Computed values

hexagonal magnesium diboride, neutral interstitial H (H(i)), 24-atom simulation cell
functional: DFT-LDA
density of states within about 0.4 eV of the Fermi level: 0.199 states/eV per atom

SnSSe (space group P21/m), sheet, 1L
functional: PBEsol+D3(BJ)
ionization energy: 6.0 eV

bulk Janus 3R-MoSSe, sheet, 4-layer
functional: HSE06 hybrid DFT
remark: doubtful: the step to a band edge, which was taken from another method's bands, may not hold here
theoretical smallest direct gap: 0.513 eV

2H-metallic silver (0001) surface, slab thickness = 9.5 Å
functional: r2SCAN+D3(BJ)
work function: 4.5 eV
expt.: Ag (phase not stated): work function 4.64 eV (one particular crystal face)

HfPdSi (space group Pnma), Al-on-Si substitution (AlSi), on 1 of 8 sublattice sites
functional: PET-OMAD-S+D3(BJ) (machine-learned potential)
substitution energy: 1.2 eV

eta-Ta2N3 (100) surface, slab thickness = 8.2 Å
functional: DFT (PBEsol)
surface energy: 2.1 J/m2

MgCdZn4O6 (space group R3)
functional: HSE03
theoretical widest gap near the Fermi level: 2.386 eV
theoretical gap between filled and empty levels: 2.386 eV

GaAl2PAs2 (11-20) surface (space group P3m1), slab thickness = 5.9 Å
functional: r2SCAN meta-GGA
theoretical band gap: 0.6 eV

MnNiGa (space group P63/mmc), Cr-on-Mn substitution (CrMn), on 1 of 12 sublattice sites
functional: DFT (PBEsol)
substitution energy: 0.5 eV

Ga2BAl3As6 (space group P31m)
functional: SevenNet-0 (machine-learned potential)
shear modulus (Hill average): 29.96 GPa
Young's modulus (Hill average): 78.30 GPa
highest zone-centre vibration of the computed cell: 560.8 cm⁻¹
energy of mixing from GaAlAs2 and BAlAs2 in the P3m1 structure: -2.567 meV/atom

WRuO4 (010) surface (space group Cmmm), slab thickness = 6.8 Å
functional: DFT (PBE)
theoretical band gap: 0.0 eV

NbVO5 (010) surface (space group Cm), slab thickness = 9.3 Å
functional: DFT-LDA
electron affinity: 5.5 eV

Cu2Sb-type MnAlGe (space group P4/nmm), neutral Al vacancy, 24-atom cell, from the pure elements
functional: DFT (PBEsol)
formation energy: 1.4 eV

NaBaIn3P4 (space group P-43m)
functional: rSCAN
remark: doubtful: it includes the strain energy of another functional's geometry
formation energy: -0.4 eV/atom

Si2GeN4 (space group P1)
functional: PW91
remark: doubtful: it includes the strain energy of another functional's geometry
formation energy: -0.8 eV/atom

zinc-blende SiGe (space group F-43m)
functional: DFT (PBE)
volume: 22 Å³/atom